Simulation summary

Calculations on C10H11Br2CuNO5S (P-1) with r²SCAN+rVV10 yield an electrons per atom (filled shells, N 2p) of 3.5, a band centre from the valence band top (filled shells, N 2p) of -5.18 eV, an electrons per atom (filled shells, H 1s) of 0.6, a band centre from the valence band top (filled shells, H 1s) of -5.95 eV, an electrons per atom (filled shells, Cu 3d) of 9.2 and a band centre from the valence band top (filled shells, Cu 3d) of -2.54 eV.
Calculations on Ba2 Sn2 Zn1 (C2/m) with r2SCAN meta-GGA yield a permittivity at 633 nm (ε1) of 6.3 and a permittivity at 633 nm (ε2) of 16.
Calculations on Cu1 Ga1 Pd1 Rh1 (F-43m) with r2SCAN meta-GGA yield an absorption of a small sphere in water (400 to 700 nm) of 18 μm²/μm³ and an absorption of a small sphere in water (700 to 1350 nm) of 5.6 μm²/μm³.
Calculations on Cu2ZrTeSeS (C2/m) with r²SCAN + SOC yield a r2SCAN gap with the coupling of 0.29 eV.
With r2SCAN meta-GGA, we obtain for In1 Ru2 Zr3 (P4/mmm) a nearest neighbours (Zr–Ru) of 2.80 Å and a nearest neighbours (Zr–In) of 3.17 Å.
Calculations on Al9 Ir2 Sr1 (P6/mmm) with r2SCAN meta-GGA yield a colour CIELAB (L*) of 81, a colour CIELAB (a*) of -4, a colour CIELAB (b*) of -2 and a colour CIELAB (C*) of 5.
With r²SCAN+rVV10, we obtain for Sr6Sn2ON (Fm-3m) a bulk modulus of 49 GPa.
Calculations on Ti3Ni4Zn2 (P-3m1) with r2SCAN meta-GGA yield a mean interband ε2 from 800 to 2500 nm of 45.
Calculations on B3 Ba2 O9 Sc1 Zn1 (P-1) with r2SCAN meta-GGA yield a bulk modulus of 82 GPa.
With r2SCAN meta-GGA, we obtain for TaNbNiP (P21/m) a nearest neighbours (Ni–P) of 2.18 Å, a nearest neighbours (Nb–P) of 2.57 Å and a nearest neighbours (Ta–Ni) of 2.58 Å.
With r2SCAN meta-GGA, we obtain for Li6 Pb5 Sr3 (Immm) a states at the Fermi level per eV per atom of its element (Sr 4d) of 0.32, a states at the Fermi level per eV per atom of its element (Pb 6s) of 0.020 and a states at the Fermi level per eV per atom of its element (Pb 6p) of 0.63.
With r2SCAN meta-GGA, we obtain for ScTa6C3S6 (C2/m) a states at the Fermi level per eV per atom of its element (Sc 3d) of 0.37, a states at the Fermi level per eV per atom of its element (Ta 5d) of 0.43, a states at the Fermi level per eV per atom of its element (C 2p) of 0.052 and a states at the Fermi level per eV per atom of its element (S 3p) of 0.090.
With r2SCAN meta-GGA, we obtain for Cu8 Y3 Zn3 (Immm) a reflectance (450 nm) of 57 %, a reflectance (550 nm) of 64 %, a reflectance (633 nm) of 69 % and a reflectance (650 nm) of 71 %.
With r2SCAN meta-GGA, we obtain for Al2 As2 Sr1 (P63/mmc) a nearest neighbours (Al–As) of 2.54 Å and a nearest neighbours (Sr–As) of 3.13 Å.
With r2SCAN meta-GGA, we obtain for Mg24 Tb5 (I-43m) a mean Bader charge (Tb) of 0.84 e.
With r2SCAN meta-GGA, we obtain for Ga1 O5 Pa1 Sr1 (C2/c) a hole mass (at 3° from a) of 1.2 m_e, a hole mass (at 3° from the normal to the ab plane) of 2.7 m_e and a hole mass (along b) of 3.6 m_e.